Calculated properties

L12 Ni3Fe (No. 221), sodium substitutional on nickel, substituted fraction x = 1/24 by DFT-r2SCAN -> unit cell dimension a 3.536 Å, average bond length at the dopant site (12 nearest neighbors) 2.571 Å, lattice volume change on a per-atom basis 1.924 %
Na4AgCl5 (C2/m), Se substituting for Cl (site 2 of 3), 1 in 15 by DFT-HSE06 -> unit cell dimension a 6.992 Å, cell parameter along the b axis 3.971 Å, unit cell dimension c 16.56 Å, average bond length at the dopant site (6 nearest neighbors) 2.959 Å, lattice volume change on a per-atom basis 1.735 %
YTlSeTe (P-6m2) by DFT-HSE06 -> unit cell dimension a 4.286 Å, unit cell dimension c 16.05 Å
cubic Laves phase NbCr2, sodium substitutional on niobium, substituted fraction x = 1/8 by DFT-r2SCAN -> unit cell dimension a 6.916 Å, average bond length at the dopant site (16 nearest neighbors) 2.892 Å, lattice volume change on a per-atom basis 0.104 %
TiCu3Zn4 (No. 123), manganese substitutional on copper (site 2 of 3), substituted fraction x = 1/12 by DFT-r2SCAN -> unit cell dimension a 3.860 Å, unit cell dimension c 7.049 Å, average bond length at the dopant site (12 nearest neighbors) 2.654 Å, lattice volume change on a per-atom basis -0.674 %
BaCaTe2 (No. 123) by DFT-HSE06 -> unit cell dimension a 4.781 Å, unit cell dimension c 6.756 Å, density 4.652 g/cm³, average nearest-neighbor distance 3.378 Å, mean Ba–neighbor distance (6 nearest neighbors) 3.380 Å
monoclinic ZrO2 (P21/c), Cd substituting for Zr, 1 in 8 by DFT-r2SCAN -> unit cell dimension a 5.194 Å, cell parameter along the b axis 5.255 Å, unit cell dimension c 5.334 Å, average bond length at the dopant site (7 nearest neighbors) 2.282 Å, lattice volume change on a per-atom basis 1.453 %
Ni2Sn (No. 194), iron substitutional on nickel (11-fold site), substituted fraction x = 1/24 by DFT-r2SCAN -> unit cell dimension a 4.256 Å, unit cell dimension c 5.226 Å, average bond length at the dopant site (11 nearest neighbors) 2.679 Å, lattice volume change on a per-atom basis 0.522 %
Ga3AlN3As (Cm) by DFT-r2SCAN -> unit cell dimension a 12.53 Å, cell parameter along the b axis 3.353 Å, unit cell dimension c 5.873 Å, β (conventional cell) 117.8 deg
Ta2TiSi3C6 (No. 156) by DFT-r2SCAN -> unit cell dimension a 3.209 Å, unit cell dimension c 16.23 Å
Rb4CdBr6 (No. 167), cesium substitutional on rubidium (6-fold site), substituted fraction x = 1/16 by DFT-r2SCAN -> unit cell dimension a 13.10 Å, unit cell dimension c 16.54 Å, average bond length at the dopant site (6 nearest neighbors) 3.483 Å, lattice volume change on a per-atom basis 0.910 %
gold (No. 225) by DFT-r2SCAN -> unit cell dimension a 4.128 Å, density 18.59 g/cm³, average nearest-neighbor distance 2.919 Å, mean Au–neighbor distance (12 nearest neighbors) 2.919 Å; vs observed: a = 4.08 Å (fcc), density = 19.3 g/cm³ (pure)